Calculated properties

At the TASK on r2SCAN geometries level, 4H-SiC (P63mc) doped with 7.6×10²⁰ cm⁻³ Sn (1.56% of the Si sublattice) (neutral dopants periodically arranged on hexagonal sites (4 C neighbors, symmetry 3m), undoped lattice constants from r2SCAN, SOC omitted) (remark: not checked against measurements; another form is close in energy, and other methods may prefer it) shows a number of free carriers each dopant contributes to the host bands of 0.00.